DFT results

| Crystal | Symmetry | Case | Functional | E_vac − E_VBM [eV] |
|---|---|---|---|---|
| monoclinic ClHK2O | P21/m, no. 11 | (010) surface, 8.3-Å-thick slab | HISS | 6.57 |
| hexagonal PbSe | P63/mmc, no. 194 | (11-20) surface, 4.2-Å-thick slab | mTASK | 4.87 |
| ordered Hf0.8Zr0.2S1.6Te0.4 | - | nanosheet | HSE06 | 5.51 |
| trigonal Br6GeTlY | P312, no. 149 | (11-20) surface, 7.2-Å-thick slab | LDA | 7.04 |